Computed values

At the ωB97M-V//ωB97X-D3(BJ) level, gaseous CuCp2 (name: bis(cyclopentadienyl)copper) shows a C 2p component of the MO hosting the attached electron after anion rearrangement of 71 %, a Cu 3d component of the MO hosting the attached electron after anion rearrangement of 28 % and a r_rms of the excess-electron orbital (rearranged anion) of 2.5 angstrom.